Simulation summary

When a (110)-oriented surface of Na₁₃Pb₂ (P-1) is calculated with r²SCAN, the surface formation energy is 0.26 J/m2.
We ran r²SCAN on a (105)-oriented surface of CaFeGe₂Mn (I-4m2) and found that its surface formation energy is 1.14 J/m2.
When a (110)-oriented surface of O₆Pb₂TiZr (P4mm) is calculated with r²SCAN, the surface formation energy is 0.94 J/m2.
We ran r²SCAN on a (411)-oriented surface of AgCu₈ (I4/mmm) and found that its surface formation energy is 1.57 J/m2.
We ran r²SCAN on the (013) surface of MoNiSi (Pnma) (no spin) and found that its surface formation energy is 2.54 J/m2.
When a (103)-oriented surface of Fe₃Ni₂ (P4/mmm) is calculated with r²SCAN, the surface formation energy is 2.52 J/m2.
When a (013)-oriented surface of CuFe₂Ge₂ (Pmma) is calculated with r²SCAN, the surface formation energy is 1.52 J/m2.
When a (112)-oriented surface of stannite-type Cu₂GeS₄Zn is calculated with r²SCAN (remark: may be polar), the surface formation energy is 0.59 J/m2.
When a (010)-oriented surface of AgHgSbSe₂ (P2₁/m) is calculated with r2SCAN+rVV10, the surface formation energy is 0.16 J/m2.
We ran r²SCAN on a (113)-oriented surface of AsFePd₅ (P4/mmm) and found that its surface formation energy is 1.44 J/m2.
When a (110)-oriented surface of CaO₄Sr₃ (Pm-3m) is calculated with r²SCAN, the surface formation energy is 0.94 J/m2.
We ran r²SCAN on the (111) surface of In2Ge2O7 (Fd-3m) (remark: may be polar) and found that its surface formation energy is 1.65 J/m2.
When a (100)-oriented surface of paracostibite CoSSb (non-spin-polarized) is calculated with r²SCAN, the surface formation energy is 1.08 J/m2.
When a (001)-oriented surface of BCo₂GdNi₂ (Cmm2) is calculated with r²SCAN, the surface formation energy is 2.00 J/m2.
When a (001)-oriented surface of AsIn₂P (P-4m2) is calculated with r2SCAN+rVV10, the surface formation energy is 0.97 J/m2.
We ran r2SCAN+rVV10 on a (0001)-oriented surface of O₈Pb₃V₂ (R-3m) and found that its surface formation energy is 0.50 J/m2.